| Compound | Symmetry | System | Functional | Remark | Result |
|---|---|---|---|---|---|
| CaAl2Si2-type Mg₂BaAs₂ (0001) | P3̄m1 | top layer Mg, then As | r2SCAN+rVV10 | - | outward displacement of the outermost Mg atoms relative to the slab centre -0.15 angstrom |
| CdMg₂Se₃ | Cc | Tm_Cd center, in the growth that favours it most | r2SCAN+rVV10 with HSE06 band edges | - | formation energy with the Fermi level at midgap 0.66 eV |
| BaPtCl6 | C2/c | Na on Ba's site | r2SCAN+rVV10 with HSE06 band edges | further charges may be stable | unpaired electron number in the q = 0 state 1; unpaired electron number in the q = -1 state 0.00 |
| olivine-type Mg₂SiSe₄ | - | P_Si center | r2SCAN with HSE06 band edges | further charges may be stable | transition level (1+/1-) above E_v 1.79 eV; transition level (1+/1-) below E_c 1.27 eV; transition level (1-/3-) above E_v 2.75 eV; transition level (1-/3-) below E_c 0.32 eV |
| 3R-MoTe₂ | - | Mo_Te center, site 3a at 0 0 0.42 | r2SCAN+rVV10 with HSE06 band edges | - | no-phonon line energy for hole trapping by the defect in charge state -1 0.76 eV; E_rel (h⁺ capture at q = -1) 0.07 eV; PL peak position for radiative hole capture by the -1 charge state 0.69 eV; full width at half maximum of the emission band at 300 K for hole capture at charge -1 0.14 eV |
| K₃Ge(OH)S₃·H₂O | P1̄ | F_S center, site 2i at 0.16 0.89 0.74 | r2SCAN with HSE06 band edges | - | transition level (1+/1-) above E_v 2.54 eV; transition level (1+/1-) below E_c 1.73 eV |
| Nb₂Cs₃Cl₉ (101̄1) | P6₃/mmc | top layer Cl, then Cs | r2SCAN+rVV10 | - | outward displacement of the outermost Cl atoms relative to the slab centre -0.06 angstrom |
| NiLa₄Si₃ (0 0 1) | Pmm2 | top layer La, then Si and Ni | DFT-r2SCAN | - | E_vac − E_F 2.54 eV |
| BiSbO3 | Pnnm | (010) surface, ending in Bi over O, from the bulk band edges | r2SCAN+rVV10 | - | electron affinity (EA) 1.83 eV |
| SnGe2Si | I-42d | (110) surface, ending in Ge over SnSi, from the bulk band edges | DFT-r2SCAN | - | electron affinity (EA) 4.03 eV |
| GaP | - | K migration by the interstitial mechanism, zinc-blende, charge +1 | DFT-HSE06 | - | E_m (3D) 1.20 eV |
| Pt₂CuS₄ | P2/m | V_S center, site 2n at 0.24 0.5 0.78, in the growth that favours it most | r2SCAN with HSE06 band edges | - | formation energy (charge +2, Fermi level at VBM) 1.89 eV; formation energy (charge +1, Fermi level at VBM) 1.50 eV; formation energy (charge 0, Fermi level at VBM) 1.35 eV; formation energy (charge -1, Fermi level at VBM) 2.36 eV; formation energy (charge -2, Fermi level at VBM) 3.72 eV |
| GaEr (0 0 1) | Cmcm | top layer GaEr, then GaEr | DFT-r2SCAN | - | tensile surface stress τ averaged over in-plane directions 1.1 N/m |
| CuGa3As2Se2 | P-4m2 | interstitial H, in the growth that favours it most | r2SCAN with HSE06 band edges | - | formation energy (charge +1, Fermi level at VBM) 1.24 eV; formation energy (charge -1, Fermi level at VBM) 2.90 eV |
| NbGaCa₄O₈ (1 0 2̄) | P2₁/c | top layer Ca, then O, from the bulk band edges | DFT-r2SCAN | - | ionisation energy 3.93 eV |
| ZnS | - | Sb migration by the interstitial mechanism, zinc-blende, charge -1 | RPA+ on HSE06's orbitals | In r2SCAN a form with the displaced host atom further from the guest, or the host further rearranged, lies up to 0.2 eV below the lowest compact form; this method missed its lab check | E_m (3D) 0.46 eV |